{"formula": "SiH3SiH2SiH2 adsorbed on Si-terminated HfSi(210) (axes b < c < a)", "xc": "rev-vdW-DF2", "remark": "an adsorbate has partly split", "minimum Si(ads)-Si(surf) bond distance [angstrom]": 2.41, "minimum bond length from adsorbed-species silicon to surface hafnium [angstrom]": 2.77, "minimum bond length from adsorbed-species hydrogen to surface hafnium [angstrom]": 2.00, "longest silicon-hydrogen bond length in the adsorbate [angstrom]": 1.62, "r_max(Si–Si), adsorbate-internal bonds [angstrom]": 2.81}
{"formula": "SiH3SiH2 on the Si-terminated tetragonal MoSi2(112) surface at an initial Br coverage of 6.5 atoms/nm²", "case": "cell cross-section 1.24 nm^2", "xc": "rev-vdW-DF2", "remark": "the surface itself rearranges; the layer rearranges into a higher form than its reference, and a lower one may exist; the layer has a lower arrangement that the search missed", "minimum Si(ads)-Si(surf) bond distance [angstrom]": 2.37, "longest silicon-hydrogen bond length in the adsorbate [angstrom]": 1.50, "d(Si–Si) in the adsorbate [angstrom]": 2.35}
{"formula": "SiHI2 adsorbed on Si-terminated Mo3Si(110) precovered with 8.9 Cl per nm²", "case": "1.35 nm² cell", "xc": "rev-vdW-DF2", "remark": "the surface itself rearranges", "minimum Si(ads)-Si(surf) bond distance [angstrom]": 2.42, "longest iodine-silicon bond length in the adsorbate [angstrom]": 2.47, "Si-H bond length of the adsorbed species [angstrom]": 1.49}
{"formula": "SiH2CH3 adsorbed on Si-terminated NbSi2(10-12) precovered with 9.1 Cl per nm²", "case": "1.53 nm² cell", "xc": "rev-vdW-DF2", "remark": "the surface itself rearranges; the layer rearranges into a higher form than its reference, and a lower one may exist; the layer has a lower arrangement that the search missed; the search may have missed a lower arrangement of the layer; may include a further rebuilding of the surface", "minimum Si(ads)-Si(surf) bond distance [angstrom]": 2.37, "C-H bond length of the adsorbed species [angstrom]": 1.10, "C-Si bond length of the adsorbed species [angstrom]": 1.88, "longest silicon-hydrogen bond length in the adsorbate [angstrom]": 1.50}
{"formula": "SiH2F adsorbed on Si-terminated ZrSi2(021) (axes c < a < b)", "xc": "rev-vdW-DF2", "minimum Si(ads)-Si(surf) bond distance [angstrom]": 2.31, "minimum bond length from adsorbed-species silicon to surface zirconium [angstrom]": 2.98, "minimum bond length from adsorbed-species hydrogen to surface zirconium [angstrom]": 2.14, "F-Si bond length of the adsorbed species [angstrom]": 1.61, "longest silicon-hydrogen bond length in the adsorbate [angstrom]": 1.56}
{"formula": "SiH3SiH2SiH2 adsorbed on the Si-terminated TaSi2(10-12) surface precovered with 11.8 Si atoms/nm²", "case": "cell cross-section 1.53 nm^2", "xc": "rev-vdW-DF2", "minimum Si(ads)-Si(surf) bond distance [angstrom]": 2.35, "longest silicon-hydrogen bond length in the adsorbate [angstrom]": 1.50, "r_max(Si–Si), adsorbate-internal bonds [angstrom]": 2.36}
{"formula": "SiHI2 adsorbed on Ni/Si-terminated NiSi(111) precovered with 6.9 Cl per nm²", "case": "1.16 nm² cell", "xc": "rev-vdW-DF2", "minimum Si(ads)-Si(surf) bond distance [angstrom]": 2.38, "minimum bond length from adsorbed-species silicon to surface nickel [angstrom]": 2.44, "minimum bond length from adsorbed-species hydrogen to surface nickel [angstrom]": 1.63, "I-Si bond length of the adsorbed species [angstrom]": 2.46, "Si-H bond length of the adsorbed species [angstrom]": 1.62}
{"formula": "SiH3SiH2SiH2 adsorbate on the Si termination of NiSi2(111) with an existing CO adlayer (7.8 CO nm⁻²)", "case": "cell cross-section 1.15 nm^2", "xc": "rev-vdW-DF2", "remark": "an adsorbed state may be short-lived; the layer has a lower arrangement that the search missed; the layer is metastable", "minimum Si(ads)-Si(surf) bond distance [angstrom]": 2.36, "longest silicon-hydrogen bond length in the adsorbate [angstrom]": 1.50, "d(Si–Si) in the adsorbate [angstrom]": 2.35}